Computed values

PET-OMat-S (machine-learned potential) run on MgAuZn2 intermetallic [Fm-3m] finished: elastic constant C11 = 70.12 GPa, elastic constant C12 = 91.24 GPa, elastic constant C44 = 53.94 GPa